{"compound": "amorphous InGaZnO4", "system": "O atom (bonded to 1 In, 1 Ga and 1 Zn; 3.71 Å from the defect) at an O vacancy (charge 0; the missing O was bonded to 1 In, 1 Ga and 1 Zn; nearest metals Zn at 1.7 Å, Ga at 1.7 Å, In at 2.5 Å, Ga at 2.6 Å and In at 2.9 Å)", "method": "HSE06 on r2SCAN geometries", "remark": "such values missed their lab check; a learned potential made the glass; includes a lasting rearrangement of the glass", "¹⁷O quadrupolar coupling constant C_Q [MHz]": 5.58}